DFT results

crystal; space group; case; theory; result
calcite-type NaNO3; -; start: r²SCAN; GW (G₀W₀@r2SCAN); calculated VBM–CBM gap 7.70 eV
Li3SbSe4; Pna2_1; -; r2SCAN+rVV10; "ρ 3.86 g/cc; decomposition energy (negative if stable) 38 meV per atom; cohesive energy (E_coh) 3.16 eV per atom"
brookite TiO2; -; H interstitial defect; the study of a defect in HSE06 (with r2SCAN's lattice and size correction); "donor level below the CBM (HSE06) 0.23 eV; depth of the deepest CTL from the closest band edge (HSE06 hybrid functional) 0.23 eV; formation energy of interstitial H⁺ at the valence band maximum (HSE06, relative to H2 gas) -2.48 eV"
GdHg11PSe4S7; Pc; (001)-oriented surface; r2SCAN+rVV10; E_surf 0.41 J/m^2
Mg4B6O12(O2); Fmm2; -; r2SCAN; "ρ 2.94 g/cc; cohesive energy (E_coh) 6.12 eV per atom"
Li8HfO6; P6_3cm; -; r2SCAN; "shear modulus G 45 GPa; Young's modulus E 113 GPa"
Li2O; Fm-3m; gap: HSE06, wavelength: 589, thickness: 500; r2SCAN; calculated Kane energy parameter of the lowest vertical band-to-band transition 7.04 eV
LaCuAl3; I4mm; H interstitial defect; r2SCAN; "E_bind (single H interstitial) -0.11 eV; ΔV_rel(H_i) 1.8 Å³; ΔM_tot of the cell on adding one H atom 0.00 Bohr magnetons"
NiPd4Cu; P-3m1; (0001)-oriented surface, slab: large; RPBE; "DFT-RPBE adsorption energy E_ads of O 1.74 eV; adsorption energy of OH calculated with the RPBE functional 1.01 eV; RPBE adsorption energy of O relative to that of OH 0.73 eV"
Rb2GeCl4; P2_12_12; -; r2SCAN+rVV10; "STH binding energy 0.92 eV; separation between the STH level and the top of the valence band 2.31 eV"
LiMg3Be12HPo8Te8; P1; no spin; r2SCAN+rVV10; calculated VBM–CBM gap 0.65 eV
Ac5Si4; P6/mmm; -; r2SCAN; ΔH_f -0.62 eV per atom